Calculated properties

## TaW2 [Fmmm, no. 69], -2% [100] uniaxial strain
SevenNet-l3i5 (machine-learned potential) results
volume: 16.7 Å^3/atom

## CsSr2AsCl2 [P-6m2]
PBEsol results
CBM effective mass: 0.26 m0

## Fe5CoPtNi [P4/mmm, no. 123], -1.6% [010] uniaxial strain
PBE results
magnetization M: 1.92 Bohr magnetons per atom

## rocksalt MnO
PBE+U results
remark: not the ground state
magnetization M: 2.50 Bohr magnetons per atom